Crystal & Space group & Functional & Mean distance from Mo to its 7 nearest neighbours [Å] & Mean distance from W to its 7 nearest neighbours [Å] \\
\hline
Ta3Mo2WB6 & C2 & DFT (r2SCAN) & 2.388 & 2.384 \\